First-principles data

Crystal & Space group & Case & Theory & Remark & E$_{vac}$ − E$_{CBM}$ [eV] \\
\hline
SrCaSn & F-43m & (110) surface, 8.2 Å film & HSE & - & 3.01 \\
IrRb$_{4}$O$_{4}$ (100) surface & I4/m & 16.3 Å thin film & HISS & not the ground state & 0.93 \\
CdZnO2 & Pna21 & (010) surface, 13.7 Å film & r²SCAN & - & 5.08 \\
AlCaSiH (11$\bar{2}$0) surface & P3m1 & 4.1 Å thin film & TASK & - & 2.99 \\
BiInS$_{2}$ (010) surface & C2/m & 7.4 Å thin film & GGA-PBEsol & - & 4.58 \\
MgGeN$_{2}$ (110) surface & I$\bar{4}$2d & 5.0 Å thin film & GGA-PBEsol & - & 3.70 \\
ordered PtS$_{0.5}$Se$_{1.5}$ & - & neutral platinum-on-selenium antisite defect (Pt$_\text{Se}$) (site 1 of 2) in a sheet, 24-atom simulation cell & HSE & doubtful & 4.35 \\
Li6S2Se & I4/mmm & (101) surface, 15.8 Å film & vdW-DF & - & 1.44 \\